DFT results

## polar Pca2₁ HfO2 containing Mg on 3.12% of cation sites together with compensating O-site vacancies on 1.56% of O sites, (001) film at +2% biaxial strain, one quasi-random Hf31MgO63 cell, uniform polarization reversal with the polar and spacer layers swapping roles
r²SCAN+rVV10 results
remark: not checked against measurements
energy offset of the reversed-polarization state from the starting state, without dopant migration: 10.8 meV per formula unit
half of the polarisation reversal 2P_s along the c-axis: 44.1 μC/cm2

## hexagonal zinc oxide (ZnO) (space group #186), wurtzite structure, in compression along [2-1-10], other stresses relaxed
DFT-r2SCAN results
frequency of the softest non-translational phonon mode in a small supercell under 12% compressive strain (negative values denote imaginary modes): 1.56 THz